First-principles data

crystal	symmetry	system	functional	remark	result	observed
Sn2GeSi5	Cm, #8	neutral Sn-site vacancy (site 3 of 4), 48-atom cell, from the pure elements	AM05	doubtful: it includes the strain energy of another functional's geometry	formation energy E_f 2.13 eV	-
Cd4HgS5	Cm, #8	-	PBE	-	a-axis lattice constant 7.290 Å; cell length b 4.208 Å; length of lattice vector c 17.33 Å	-
Ga2NP	P3m1, #156	(11-20) face, 3.6 Å film	PBE	-	mean nearest-neighbour distance 1.960 Å; film thickness (nucleus to nucleus) 2.736 Å; shortest nearest-neighbor distance 1.843 Å	-
Ru7Au	C2/m, #12	close pair	TPSS	doubtful: it includes the strain energy of another functional's geometry	E(pair) − E(isolated defects) -0.290 eV	-
SiO2	Ima2	neutral O vacancy (site 3 of 3), 36-atom cell, Si-rich	r2SCAN+D3(BJ)	doubtful: it includes the strain energy of another functional's geometry	formation energy E_f 1.31 eV	-
InBN2	P-4m2, #115	-	PBEsol	doubtful: the cell and its end members may not have kept one structure	formation energy referenced to the F-43m phases of BN and InN 592.0 meV atom⁻¹	-
AlBP2	C2/m, #12	(1 0 0) face, 11.7 Å film	PBEsol	-	surface energy σ 0.79 J m⁻²	-
GaAl4Sb5	R3m, #160	-	PBEsol	-	calculated minimum direct band gap 0.603 eV	Al0.8Ga0.2Sb (alloy, F-43m): band gap 1.49 eV (300 K, cast ingot, p-type 8.6e17 to 2.8e18 cm-3, optical)
Au5CuSn6	R-3, #148	neutral Au-site vacancy (site 3 of 3), 24-atom cell	PBEsol	-	density of states within about 0.4 eV of the Fermi energy 0.363 states/eV per atom	-
GeGa2Te4	R3m, #160	-	SevenNet-l3i5 (machine-learned potential)	doubtful: it includes the strain energy of another functional's geometry	formation enthalpy -0.16 eV per atom	-
Bi3Se2S	P-3m1, #164	(11-20) face, 4.5 Å film	PBEsol	doubtful	density of states within about 0.2 eV of the Fermi energy 0.189 states/eV per atom	-
AgCu2Sn	P21/m, #11	Fe replacing Cu (next to 2 Ag, 6 Cu and 4 Sn), 25% Fe	LDA	-	a-axis lattice constant 4.772 Å; cell length b 4.312 Å; length of lattice vector c 5.703 Å; mean dopant–neighbour distance over the 12 closest atoms 2.695 Å; lattice volume change on a per-atom basis -0.856 %	-